First-principles data

r2SCAN+rVV10 predicts that the reaction Si-O + H2 → Si-H + H-O of one molecule with one Si-O bond in amorphous SiO2 of low density (mean over 3 typical bonds) (remark: barely checked against measurements; the glass is a bond-switching model; probably about 0.2 eV too low, to judge by coupled cluster on molecules; at some sites the attacked bond doesn't fully break) has an energy of the activated complex relative to the free gas and the bare glass of 2.55 eV and a transition-state energy above the molecule's lowest state beside the bond of 2.64 eV.